When tetragonal WO3 (P4/ncc) (uniaxial strain ∥ [110]: -3%) is calculated with DFT (PBEsol), the uniaxial stress, positive in tension is -7.819 GPa. When GeSi5N8 (Pm) (-2.25% uniaxial strain along [001], other dimensions held) is calculated with DFT (PBE), the uniaxial stress, positive in tension is -8.804 GPa. When V2Ti3N5 (R-3m) (uniaxial strain ∥ [0001]: +2%) is calculated with r2SCAN meta-GGA, the uniaxial stress, positive in tension is 8.463 GPa. We ran rigid-ion Morse (force field) on TiGe2O6 (C2) (uniaxial strain ∥ [001]: -3%) and found that its uniaxial stress, positive in tension is -0.950 GPa. When wurtzite ZnTe (uniaxial strain ∥ [0001]: -3%) is calculated with DFT (PBEsol) (remark: doubtful), the uniaxial stress, positive in tension is -2.814 GPa. We ran rev-vdW-DF2 on PbSi2C2Sn (P3m1) (uniaxial strain ∥ [0001]: -1.2%) and found that its uniaxial stress, positive in tension is -1.131 GPa. When Al5Cu2Ni3 (P4/mmm) (uniaxial strain ∥ [110]: +3%) is calculated with DFT (PBEsol), the uniaxial stress, positive in tension is 4.898 GPa. When AuCu6 (R-3m) (-0.5% uniaxial strain along [0001]) is calculated with DFT (PBEsol) (remark: doubtful), the uniaxial stress, positive in tension is -1.022 GPa. When In3CuAs2Se2 (P-4m2) (uniaxial strain ∥ [110]: -3%) is calculated with DFT (PBEsol) (remark: doubtful), the uniaxial stress, positive in tension is -1.017 GPa. We ran DFT (PBE) on Ni6ZrHf (P-6m2) (uniaxial strain ∥ [11-20]: +3%) (remark: doubtful) and found that its uniaxial stress, positive in tension is 5.574 GPa. We ran rev-vdW-DF2 on WMo3Te8 (Imm2) (+3.6% uniaxial strain along [001], other dimensions held) and found that its uniaxial stress, positive in tension is 4.066 GPa. When CuCo5 (P-62m) (uniaxial strain ∥ [1-100]: +3.6%) is calculated with DFT (PBEsol) (remark: doubtful), the uniaxial stress, positive in tension is 8.181 GPa. We ran DFT (PBEsol) on Sn2InAg (P-6m2) (uniaxial strain ∥ [11-20]: -1%) and found that its uniaxial stress, positive in tension is -0.187 GPa. When Ge3Si3N8 (R3) (+1.5% uniaxial strain along [0001], other dimensions held) is calculated with DFT (PBEsol), the uniaxial stress, positive in tension is 6.772 GPa. We ran DFT (PBE) on NbTaO5 (Pmn21) (uniaxial [001] strain of +3%, laterally clamped) and found that its uniaxial stress, positive in tension is 8.491 GPa. When SnPbSTe (Pmmn) (uniaxial [001] strain of +2.4%, laterally clamped) is calculated with DFT (PBE), the uniaxial stress, positive in tension is 1.377 GPa.